Computed values

We ran r2SCAN on RuNi<sub>7</sub>Si<sub>12</sub> in C222, No. 21 (remark: doubtful: the cell and its end members may not have kept one structure) and found that its energy of mixing from Ru2Si3 and Ni2Si3 in the P-4c2 structure is 28.60 meV/atom. We ran MACE-MPA-0 (machine-learned potential) on Ru<sub>3</sub>Ni<sub>5</sub>Si<sub>12</sub> in C222, No. 21 (remark: doubtful: the cell and its end members may not have kept one structure) and found that its energy of mixing from Ru2Si3 and Ni2Si3 in the P-4c2 structure is 12.12 meV/atom.